Computed values

MnReSbO<sub>7</sub> (space group P-3); r²SCAN+U+rVV10; magnetic moment: 0.00 μB per atom
Mg<sub>2</sub>SiSe<sub>4</sub> (space group Pnma); r²SCAN+rVV10; magnetic moment: 0.00 μB per atom
TiRh4SnBi2 (space group I4/mmm); DFT (r2SCAN); magnetic moment: 0.00 μB per atom
Lu<sub>2</sub>Co<sub>2</sub>O<sub>7</sub> (space group Fd-3m); DFT (r2SCAN); magnetic moment: 0.00 μB per atom